First-principles data

[LAK on r²SCAN geometries] amorphous ternary oxide containing indium and zinc in a mole ratio of 1 to 5, O atom (bonded to 2 In and 2 Zn; 2.80 Å from the defect) at an O vacancy holding two H (charge +2; as one H on metal and a hydroxyl; the missing O was bonded to 2 In and 2 Zn; nearest metals Zn at 1.9 Å, Zn at 1.9 Å, In at 2.6 Å, In at 2.9 Å and Zn at 3.3 Å) (remark: such values missed their lab check; a learned potential made the glass): nuclear quadrupole coupling constant C_Q of ¹⁷O = 2.60 MHz
[HSE06 on r²SCAN geometries] amorphous ternary oxide containing indium and zinc in a mole ratio of 1 to 2, O atom (bonded to 1 In and 3 Zn; 3.37 Å from the defect) at an O vacancy holding one H (charge +1; as H on metal; the missing O was bonded to 1 In and 3 Zn; nearest metals Zn at 1.9 Å, Zn at 2.0 Å, In at 2.3 Å, Zn at 2.6 Å and Zn at 3.4 Å) (remark: such values missed their lab check; a learned potential made the glass): nuclear quadrupole coupling constant C_Q of ¹⁷O = -2.06 MHz
[HSE06 on r²SCAN geometries] amorphous ternary oxide containing indium and gallium in a mole ratio of 1 to 2, O atom (bonded to 1 In and 2 Ga; 3.22 Å from the defect) at interstitial H (charge -1; as a hydroxyl; nearest metals Ga at 2.4 Å, Ga at 2.5 Å, Ga at 2.7 Å, Ga at 2.8 Å and In at 3.2 Å) (remark: such values missed their lab check; a learned potential made the glass; it may ionize in a larger cell; metals trap two of the electrons, and in HSE06 such forms are almost never as stable as charge +1): nuclear quadrupole coupling constant C_Q of ¹⁷O = 5.50 MHz
[HSE06 on r²SCAN geometries] amorphous In-Ga oxide (In:Ga = 1:5), O atom (bonded to 3 Ga; 3.17 Å from the defect) at an O vacancy holding one H (charge -1; as H on metal; the missing O was bonded to 3 Ga; nearest metals Ga at 2.0 Å, Ga at 2.2 Å, Ga at 2.2 Å, Ga at 3.4 Å and In at 3.5 Å) (remark: such values missed their lab check; a learned potential made the glass; it may ionize in a larger cell; metals trap two of the electrons, and in HSE06 such forms are almost never as stable as charge +1): nuclear quadrupole coupling constant C_Q of ¹⁷O = 5.56 MHz
[HSE06 on r²SCAN geometries] non-crystalline InGaZnO4, O atom (bonded to 1 In, 1 Ga and 2 Zn; 2.92 Å from the defect) at an O vacancy with one H 4.2 Å away (charge -1; as H on metal; the missing O was bonded to 2 In, 1 Ga and 1 Zn; the metals nearest to the vacant site are In at 1.6 Å, In at 2.0 Å, Zn at 2.2 Å, Ga at 3.3 Å and Ga at 3.4 Å) (remark: such values missed their lab check; a learned potential made the glass; metals trap two of the electrons, and in HSE06 such forms are almost never as stable as charge +1): nuclear quadrupole coupling constant C_Q of ¹⁷O = 2.16 MHz
[r²SCAN] amorphous ternary oxide containing indium and gallium in a mole ratio of 1 to 1, O atom (bonded to 1 In and 3 Ga; 3.97 Å from the defect) at an O vacancy holding two H (charge +2; as one H on metal and a hydroxyl; the missing O was bonded to 2 In and 1 Ga; nearest metals Ga at 1.8 Å, In at 2.3 Å, In at 2.9 Å, In at 3.7 Å and Ga at 3.7 Å) (remark: such values missed their lab check; a learned potential made the glass): nuclear quadrupole coupling constant C_Q of ¹⁷O = 1.90 MHz, asymmetry parameter η of the electric field gradient tensor = 0.62
[HSE06 on r²SCAN geometries] amorphous InGaZnO_x (In/Ga/Zn molar ratio 5/1/3), O atom (bonded to 2 In and 1 Ga; 2.98 Å from the defect) at an O vacancy holding one H (charge +1; as H on metal; the missing O was bonded to 3 In and 1 Zn; nearest metals Zn at 1.9 Å, In at 2.1 Å, In at 2.2 Å, In at 2.8 Å and Zn at 3.0 Å) (remark: such values missed their lab check; a learned potential made the glass): nuclear quadrupole coupling constant C_Q of ¹⁷O = 6.31 MHz
[HSE06 on r²SCAN geometries] amorphous ternary oxide containing gallium and zinc in a mole ratio of 1 to 2, O atom (bonded to 2 Ga and 1 Zn; to 2 Ga and 2 Zn without the defect; 2.97 Å from the defect) at an O vacancy (charge 0; the missing O was bonded to 3 Ga and 1 Zn; nearest metals Ga at 1.6 Å, Ga at 1.7 Å, Ga at 2.1 Å, Zn at 2.4 Å and Ga at 3.1 Å) (remark: such values missed their lab check; a learned potential made the glass): nuclear quadrupole coupling constant C_Q of ¹⁷O = 5.15 MHz
[LAK on r²SCAN geometries] amorphous In-Ga-Zn oxide (In:Ga:Zn = 2:1:3), O atom (bonded to 3 Zn at 1.81 to 1.94 Å), defect-free, quenched sample 5 (remark: such values missed their lab check; a learned potential made the glass): nuclear quadrupole coupling constant C_Q of ¹⁷O = 4.57 MHz
[r²SCAN] amorphous ternary oxide containing indium and gallium in a mole ratio of 2 to 1, O atom (bonded to 3 In and 1 Ga; 3.70 Å from the defect) at an O vacancy (charge +2; the missing O was bonded to 4 In; nearest metals In at 2.2 Å, In at 2.3 Å, In at 2.3 Å, In at 2.5 Å and In at 3.6 Å) (remark: such values missed their lab check; a learned potential made the glass; the sign means little, as η is near 1): nuclear quadrupole coupling constant C_Q of ¹⁷O = -1.10 MHz, asymmetry parameter η of the electric field gradient tensor = 0.90
[HSE06 on r²SCAN geometries] amorphous In-Ga-Zn oxide (In:Ga:Zn = 5:1:6), O atom (bonded to 1 In and 3 Zn; 2.96 Å from the defect) at an O vacancy holding one H (charge +1; as H on metal; the missing O was bonded to 1 In and 2 Zn; nearest metals Zn at 1.9 Å, Zn at 2.0 Å, In at 2.3 Å, Zn at 2.8 Å and Zn at 3.1 Å) (remark: such values missed their lab check; a learned potential made the glass; includes a lasting rearrangement of the glass): nuclear quadrupole coupling constant C_Q of ¹⁷O = -1.97 MHz
[LAK on r²SCAN geometries] amorphous ternary oxide containing indium and zinc in a mole ratio of 1 to 3, O atom (bonded to 2 In and 2 Zn; 3.26 Å from the defect) at an O vacancy (charge 0; the missing O was bonded to 2 In and 2 Zn; nearest metals In at 1.5 Å, In at 2.0 Å, Zn at 2.5 Å, Zn at 2.9 Å and Zn at 3.0 Å) (remark: such values missed their lab check; a learned potential made the glass; includes a lasting rearrangement of the glass): nuclear quadrupole coupling constant C_Q of ¹⁷O = 2.11 MHz
[LAK on r²SCAN geometries] non-crystalline Ga2O3, O atom (neighbours Ga at 1.87 Å (which has 4 O), Ga at 1.88 Å (4 O), Ga at 1.91 Å (4 O); 2.2 Å from the defect) at an O vacancy holding one H (charge +1; as H on metal; the missing O was bonded to 3 Ga; nearest metals Ga at 2.0 Å, Ga at 2.0 Å, Ga at 2.2 Å, Ga at 3.1 Å and Ga at 3.3 Å) (remark: such values missed their lab check; a learned potential made the glass): nuclear quadrupole coupling constant C_Q of ¹⁷O = 6.65 MHz, asymmetry parameter η of the electric field gradient tensor = 0.25
[r²SCAN] amorphous InGaZnO_x (In/Ga/Zn molar ratio 2/3/1), O atom (bonded to 2 In and 1 Zn; to 2 In, 1 Ga and 1 Zn without the defect; 2.78 Å from the defect) at interstitial H (charge -1; as a hydroxyl; nearest metals In at 2.6 Å, Ga at 2.6 Å, In at 2.7 Å, Ga at 2.8 Å and In at 2.8 Å) (remark: such values missed their lab check; a learned potential made the glass; metals trap two of the electrons, and in HSE06 such forms are almost never as stable as charge +1; includes a lasting rearrangement of the glass): nuclear quadrupole coupling constant C_Q of ¹⁷O = 4.50 MHz, asymmetry parameter η of the electric field gradient tensor = 0.66
[LAK on r²SCAN geometries] amorphous ternary oxide containing gallium and zinc in a mole ratio of 1 to 5, O atom (bonded to 1 Ga and 2 Zn; 3.07 Å from the defect) at an O vacancy (charge +2; the missing O was bonded to 4 Zn; nearest metals Zn at 2.1 Å, Zn at 2.4 Å, Zn at 2.6 Å, Zn at 3.0 Å and Ga at 3.2 Å) (remark: such values missed their lab check; a learned potential made the glass; includes a lasting rearrangement of the glass): nuclear quadrupole coupling constant C_Q of ¹⁷O = 2.44 MHz
[LAK on r²SCAN geometries] amorphous Ga-Zn oxide (Ga:Zn = 2:1), O atom (bonded to 2 Ga and 1 Zn; 3.46 Å from the defect) at an O vacancy (charge +2; the missing O was bonded to 3 Ga; nearest metals Ga at 2.3 Å, Ga at 2.4 Å, Ga at 2.7 Å, Zn at 2.9 Å and Ga at 3.1 Å) (remark: such values missed their lab check; a learned potential made the glass; includes a lasting rearrangement of the glass): nuclear quadrupole coupling constant C_Q of ¹⁷O = -6.14 MHz
[r²SCAN] amorphous ternary oxide containing indium and zinc in a mole ratio of 5 to 1, O atom (neighbours Zn at 1.99 Å (which has 4 O), In at 2.09 Å (6 O), In at 2.18 Å (5 O), In at 2.41 Å (6 O); 2.6 Å from the defect) at interstitial H (charge -1; as H on metal; nearest metals In at 1.9 Å, In at 2.0 Å, In at 2.9 Å, In at 3.1 Å and In at 3.3 Å) (remark: such values missed their lab check; a learned potential made the glass; usually not the lowest form at this charge; includes a lasting rearrangement of the glass): nuclear quadrupole coupling constant C_Q of ¹⁷O = -4.35 MHz, asymmetry parameter η of the electric field gradient tensor = 0.68
[r²SCAN] amorphous ternary oxide containing indium and zinc in a mole ratio of 2 to 1, O atom (bonded to 2 In and 2 Zn; 3.97 Å from the defect) at interstitial H (charge +1; as a hydroxyl; nearest metals Zn at 2.5 Å, In at 2.6 Å, In at 2.6 Å, Zn at 2.7 Å and In at 2.8 Å) (remark: such values missed their lab check; a learned potential made the glass): nuclear quadrupole coupling constant C_Q of ¹⁷O = -2.33 MHz, asymmetry parameter η of the electric field gradient tensor = 0.64
[r²SCAN with semicore states] amorphous InGaZnO_x (In/Ga/Zn molar ratio 2/1/1), O atom (bonded to 2 In, 1 Ga and 1 Zn at 1.93 to 2.44 Å), melt-quench model no. 8, without defects (remark: such values missed their lab check; a learned potential made the glass): nuclear quadrupole coupling constant C_Q of ¹⁷O = -3.51 MHz
[r²SCAN with semicore states] amorphous InGaZnO_x (In/Ga/Zn molar ratio 1/4/1), O atom (bonded to 2 In and 1 Ga at 1.81 to 2.22 Å), melt-quench model no. 3, without defects (remark: such values missed their lab check; a learned potential made the glass): nuclear quadrupole coupling constant C_Q of ¹⁷O = 4.38 MHz
[LAK on r²SCAN geometries] amorphous InGaZnO_x (In/Ga/Zn molar ratio 1/3/2), O atom (bonded to 2 Ga and 2 Zn; 3.51 Å from the defect) at interstitial H (charge -1; as H on metal; nearest metals Ga at 1.6 Å, Zn at 2.3 Å, Zn at 2.4 Å, Ga at 2.7 Å and Zn at 3.1 Å) (remark: such values missed their lab check; a learned potential made the glass; usually not the lowest form at this charge): nuclear quadrupole coupling constant C_Q of ¹⁷O = 3.30 MHz
[HSE06 on r²SCAN geometries] amorphous ternary oxide containing gallium and zinc in a mole ratio of 5 to 1, O atom (bonded to 3 Ga; 3.02 Å from the defect) at an O vacancy holding one H (charge +1; as H on metal; the missing O was bonded to 2 Ga and 1 Zn; nearest metals Ga at 1.6 Å, Zn at 2.3 Å, Ga at 2.8 Å, Ga at 2.8 Å and Ga at 3.2 Å) (remark: such values missed their lab check; a learned potential made the glass): nuclear quadrupole coupling constant C_Q of ¹⁷O = 6.49 MHz
[HSE06 on r²SCAN geometries] amorphous In-Ga-Zn oxide (In:Ga:Zn = 4:2:3), O atom (bonded to 2 In and 1 Ga; 2.74 Å from the defect) at an O vacancy with one H 3.4 Å away (charge -1; as H on metal; the missing O was bonded to 1 In, 1 Ga and 2 Zn; the metals nearest to the vacant site are In at 1.4 Å, In at 2.1 Å, In at 2.1 Å, Zn at 3.0 Å and Ga at 3.4 Å) (remark: such values missed their lab check; a learned potential made the glass; metals trap two of the electrons, and in HSE06 such forms are almost never as stable as charge +1): nuclear quadrupole coupling constant C_Q of ¹⁷O = 5.04 MHz
[r²SCAN] amorphous InGaZnO_x (In/Ga/Zn molar ratio 3/1/1), O atom (bonded to 3 In; 3.78 Å from the defect) at interstitial H (charge -1; as H on metal; nearest metals In at 1.8 Å, In at 2.3 Å, In at 2.7 Å, In at 3.0 Å and Ga at 3.2 Å) (remark: such values missed their lab check; a learned potential made the glass; usually not the lowest form at this charge): nuclear quadrupole coupling constant C_Q of ¹⁷O = 5.61 MHz, asymmetry parameter η of the electric field gradient tensor = 0.34